crystal  space group  experiment  theory  remark  E_f [eV per atom]
LaBiFe2O6  R32  -  BEEF-vdW  -  -1.82
trigonal Ca2RuZn6  P-3m1, #164  -  LDA  -  -0.21
tetragonal TaCo3  I4/mmm, #139  -  GGA-PBEsol  -  -0.18
orthorhombic Zr2P2TeSe  Imm2, #44  -  LDA  doubtful: it includes the strain energy of another functional's geometry  -1.09
LaFCl2  C2/c  -  HSE  -  -3.21
hexagonal Fr3TeS  P-6, #174  -  PET-MAD-S 1.6 (machine-learned potential)  -  -1.08
monoclinic PdAlF6  C2/m, #12  -  RPA@r2SCAN  -  -2.41
monoclinic AgAlSeTe  Cc, #9  -  mBEEF  -  -0.59
rhombohedral Zr2BTe  R-3m, #166  -  LDA  -  -0.81
orthorhombic RhAuAg4  Pmmm, #47  -  N12  -  0.10
HfIr2B2  I4/mmm  -  r2SCAN+rVV10  -  -0.72
Al2Cu  I41/amd  Al2Cu (θ, I4/mcm): formation enthalpy -40.2 kJ/mol  r²SCAN  -  -0.09
tetragonal HgTaPd  P4/nmm, #129  -  HSE  -  -0.29
rhombohedral CaSc2ZrO6  R-3, #148  -  SevenNet-0 (machine-learned potential)  -  -3.37
cubic PdAu7  Fm-3m, #225  -  SG4  -  -0.04
cubic Ba2ScRuO6  Fm-3m, #225  -  r²SCAN  not the ground state  -2.77